Simulation summary

At the binary-encounter-Bethe (BEB) theory on Hartree-Fock orbitals with an ωB97M-V threshold level, gaseous InMe(OSiMe3) (name: methyl(trimethylsiloxo)indium) (remark: not checked against measurements) shows an electron-impact TICS at 50 eV of 19.0 Å², an electron-impact TICS at 70 eV of 20.2 Å², an electron-impact TICS at 100 eV of 19.7 Å², an electron-impact TICS at 200 eV of 15.8 Å², an electron-impact TICS at 500 eV of 9.41 Å² and an electron-impact TICS at 1000 eV of 5.75 Å².